First-principles data

Compound & Space group & Theory & Remark & Formation energy [eV/atom] \\
\hline
Pt$_{5}$SSe$_{5}$Te$_{4}$ & P3m1 & DFT-PBE & doubtful: it includes the strain energy of another functional's geometry & -0.29 \\
BaSi$_{6}$ & Cmcm & DFT-PBE & - & -0.09 \\
niobium arsenide (NbAs) & I4$_{1}$md & DFT-PBE & - & -0.66 \\
GaIn$_{3}$P$_{4}$ & Pmmm & PET-MAD-S 1.6 (machine-learned potential) & - & 0.21 \\
RuCoNiAl6 & Imm2 & DFT-PBEsol & - & -0.32 \\
2H-AgNiO2 & P63/mmc & DFT-PBE & - & -0.66 \\
lutetium niobate (LuNbO$_{4}$) & Cmmm & DFT-PBE & doubtful: it includes the strain energy of another functional's geometry & -3.00 \\
PRe$_{3}$ & I$\bar{4}$2m & DFT (r2SCAN) & - & -0.04 \\
CdZrSb2 & P3m1 & MACE-MPA-0 (machine-learned potential) & - & -0.09 \\
CdO$_{6}$WZn$_{2}$ & Imm2 & DFT (r2SCAN) & - & -1.59 \\
Co2Li11 & I-43m & SevenNet-l3i5 (machine-learned potential) & not the ground state & 0.19 \\
La2CdGe & Amm2 & DFT-PBE & - & -0.54 \\